DFT results

| compound | symmetry | system | functional | remark | work function Φ [eV] |
|---|---|---|---|---|---|
| Pd4Sc3Mg2 | - | thin film exposing the (0001) face, ~9 Å thick, indexed on the ordered crystal's axes | r2SCAN meta-GGA | - | 2.79 |
| WZrPdSe6 | - | selenium-site chlorine (site 4 of 6) in a sheet, 1 of 18 replaced | HSE06 hybrid DFT | doubtful | 5.57 |
| (010)-oriented monoclinic SnZn2As3 surface | Cc | 6.1 Å thick film | DFT-LDA | doubtful | 5.46 |
| In3Te | P4/mmm | (110) surface, 13.9 Å film | HSE03 | - | 4.05 |
| (010)-oriented orthorhombic Ga5NiPdSr surface | Imm2 | 14.2 Å thick film | DFT-LDA | - | 3.89 |
| Ru2IrCuAl2 | P4/mmm | (110) surface, 8.4 Å film | BEEF-vdW | - | 4.95 |
| (010)-oriented orthorhombic Mo3Nb2Ti surface | Cmm2 | 4.5 Å thick film | HSE06 hybrid DFT | - | 4.60 |
| Ta3Nb4Mn | P4/mmm | (110) surface, 4.5 Å film | r2SCAN meta-GGA | doubtful: the cells may be in different spin or electronic states, so their differences needn't come from the stated change | 4.48 |
| TaCu2Al | P4/mmm | (110) surface, 8.1 Å film | r2SCAN meta-GGA | - | 4.41 |
| (010)-oriented monoclinic NbHf2VC4 surface | C2/m | 6.3 Å thick film | DFT (PBEsol) | - | 3.67 |
| (010)-oriented monoclinic NiIrCr surface | P21/m | 10.4 Å thick film | vdW-DF-cx | - | 5.02 |
| (110)-oriented tetragonal ordered Hf0.5Zr1.5Pd surface | P4mm | 9.3 Å thick film | r2SCAN meta-GGA | - | 3.76 |